Task: estimate the r²SCAN+rVV10 result for (NH4)2SrFe(CN)6·2H2O (C2/c).
Answer: elastic constant C44 20.0 GPa, elastic constant C55 14.6 GPa, elastic constant C66 12.3 GPa, elastic constant C15 -3.5 GPa, elastic constant C25 7.0 GPa and elastic constant C35 1.7 GPa

Task: estimate the r2SCAN meta-GGA result for RbLi₄Ag₃F₁₂ (Im3̄, No. 204).
Answer: volume per atom 11.5 A^3/atom

Task: estimate the r2SCAN meta-GGA result for BaLaAgSeS2 (Cmcm).
Answer: r2SCAN gap without SOC 2.09 eV

Q: What does r2SCAN meta-GGA give for Ti₃Co (Cmcm, No. 63)?
A: The relative change in magnetic moment per unit volumetric strain, (dM/M)/(dV/V) is 3.15 and the B is 129 GPa.